## 4H-CSi, fluorine-on-carbon substitution (F_C), polytype 4H, h site of the C sublattice, defect charge +3
r2SCAN results
distance from F to Si (the nearest Si): 1.89 Å
distance from F to Si (the 2nd to 3rd nearest Si): 2.28 Å
distance from F to Si (the 4th nearest Si): 2.37 Å

## zinc-blende Ge0.5Si0.5, fluorine interstitial (F_i), ordered host, defect in charge state -1
r2SCAN results
distance from F to Si (the nearest Si): 1.87 Å
stretching force constant between F and Si (the nearest Si): 1.8 eV/Å²
distance from F to Si (the 2nd to 4th nearest Si): 2.52 Å
stretching force constant between F and Si (the 2nd to 4th nearest Si): -0.2 eV/Å²
distance from F to Ge (the 3 nearest Ge): 2.73 Å
stretching force constant between F and Ge (the 3 nearest Ge): 2.0 eV/Å²

## c-Si, fluorine interstitial (F_i), defect charge of -1
r2SCAN results
distance from F to Si (the 4 nearest Si): 2.33 Å
stretching force constant between F and Si (the 4 nearest Si): -0.9 eV/Å²
distance from F to Si (the 5th to 10th nearest Si): 2.75 Å
stretching force constant between F and Si (the 5th to 10th nearest Si): 1.1 eV/Å²